## Ca5P3H [P63/mcm], neutral Ar at an interstitial site (Ar_i), 36-atom supercell, elemental reference states
hybrid DFT (HSE06) results
remark: doubtful: it includes the strain energy of another functional's geometry
formation energy E_f: 3.83 eV

## CoTeI [Pmmn], neutral I-on-Te antisite, 24-atom cell, from the pure elements
r2SCAN+rVV10 results
formation energy E_f: -0.12 eV

## AlPS2Se2 [P222], neutral S antisite on the Se site (S_Se), 24-atom supercell, elemental reference states
r2SCAN+D3(BJ) results
formation energy E_f: -0.46 eV

## Sc3IrO6 [R-3], neutral Ir vacancy defect (Vac_Ir) (site 2 of 2), 40-atom supercell, elemental reference states
DFT (r2SCAN) results
remark: doubtful: the run may have ended in a false, metastable or unconverged electronic or spin state
formation energy E_f: 1.55 eV

## Y2Pt4Al3Ge [P-4m2], neutral Al antisite on the Pt site (Al_Pt) (site 2 of 3), 30-atom supercell, elemental reference states
vdW-DF-cx results
remark: doubtful: it includes the strain energy of another functional's geometry
formation energy E_f: 1.22 eV

## Ga5Al2As7 [Imm2], neutral As antisite on the Ga site (As_Ga) (site 3 of 3), 28-atom supercell, elemental reference states
DFT (LDA) results
remark: doubtful: it includes the strain energy of another functional's geometry
formation energy E_f: 1.88 eV

## Zr5NbCN5 [P4/mmm], neutral N vacancy defect (Vac_N) (next to 1 Nb and 5 Zr), 48-atom supercell, elemental reference states
hybrid DFT (HSE06) results
remark: doubtful: it includes the strain energy of another functional's geometry
formation energy E_f: 3.10 eV

## Ga5N2PAs2 [Cm], neutral Ga vacancy defect (Vac_Ga) (next to 1 N), 30-atom supercell, elemental reference states
DFT (PBEsol) results
formation energy E_f: 1.78 eV

## ScTiAl6 [P4/mmm], neutral Al antisite on the Ti site (Al_Ti), 64-atom supercell, elemental reference states
vdW-DF results
remark: doubtful: it includes the strain energy of another functional's geometry
formation energy E_f: 1.86 eV

## SrCa6Mg2 [P4/mmm], neutral Ca vacancy defect (Vac_Ca) (site 2 of 3), 36-atom supercell, elemental reference states
hybrid DFT (HSE06) results
remark: doubtful: it includes the strain energy of another functional's geometry
formation energy E_f: 0.94 eV

## LaZnSbO [R-3m], neutral Zn vacancy defect (Vac_Zn), 32-atom supercell, elemental reference states
SevenNet-0+D3(BJ) (machine-learned potential) results
formation energy E_f: 0.80 eV

## TaVN [P3m1], neutral vanadium vacancy defect (Va_V), 27-atom supercell, elemental reference states
DFT (r2SCAN) results
formation energy E_f: 2.65 eV

## PbVAsO6 [P312], neutral V interstitial, 27-atom cell, from the pure elements
hybrid DFT (HSE06) results
remark: doubtful: it includes the strain energy of another functional's geometry
formation energy E_f: -5.31 eV

## TiMnIrGe [F-43m], neutral Ge antisite on the Ir site (Ge_Ir), 32-atom supercell, elemental reference states
optB86b-vdW results
remark: doubtful: it includes the strain energy of another functional's geometry
formation energy E_f: 3.17 eV

## Mo4SSe5Te2 [P1], neutral Se vacancy defect (Vac_Se) (site 5 of 5), 24-atom supercell, elemental reference states
r2SCAN+rVV10 results
formation energy E_f: 3.32 eV

## Cd4ZnS4Te [Cm], neutral S vacancy defect (Vac_S) (site 4 of 4), 30-atom supercell, elemental reference states
DFT (PBEsol) results
formation energy E_f: 3.06 eV

## InSn3Se4 [P4/mmm], neutral Se vacancy defect (Vac_Se) (next to 6 Sn), 32-atom supercell, elemental reference states
hybrid DFT (HSE06) results
remark: doubtful: it includes the strain energy of another functional's geometry
formation energy E_f: 2.11 eV

## Ba2Ta2O7 [Cmcm], neutral Ba vacancy defect (Vac_Ba) (12-fold site), 44-atom supercell, elemental reference states
r2SCAN+rVV10 results
formation energy E_f: 10.36 eV

## AgSn2InTe4 [P2/m], neutral Sn antisite on the Te site (Sn_Te) (next to 1 Ag, 2 In and 3 Sn), 32-atom supercell, elemental reference states
rev-vdW-DF2 results
remark: doubtful: it includes the strain energy of another functional's geometry
formation energy E_f: 0.96 eV

## Zr2TiAu [P4/mmm], neutral Zr antisite on the Ti site (Zr_Ti), 32-atom supercell, elemental reference states
PET-OMat-S (machine-learned potential) results
formation energy E_f: 0.09 eV

## Pb2Bi2S3Po2 [P-3m1], neutral S vacancy defect (Vac_S) (next to 3 Bi and 3 Pb), 36-atom supercell, elemental reference states
hybrid DFT (HSE06) results
remark: doubtful: it includes the strain energy of another functional's geometry
formation energy E_f: 2.08 eV

## CrPt6Cu [Fm-3m], neutral Cr-on-Cu antisite, 32-atom cell, from the pure elements
PET-OMat-S (machine-learned potential) results
formation energy E_f: -0.67 eV

## Na5H4F [R-3m], neutral H vacancy defect (Vac_H) (site 2 of 2), 40-atom supercell, elemental reference states
hybrid DFT (HSE06) results
remark: doubtful: it includes the strain energy of another functional's geometry
formation energy E_f: 1.22 eV

## Cd5HgTe6 [P1], neutral Te vacancy defect (Vac_Te) (site 2 of 6), 24-atom supercell, elemental reference states
DFT (r2SCAN) results
formation energy E_f: 1.91 eV